Simulation summary

compound  symmetry  method  remark  ΔE_mix vs. Cc In2GaAs3 and Cc Al2GaAs3 [meV atom⁻¹]
triclinic Al3InGa2As6 (aluminum indium gallium arsenide)  P1  HSE06+D3(BJ)  doubtful: it includes the strain energy of another functional's geometry  3.638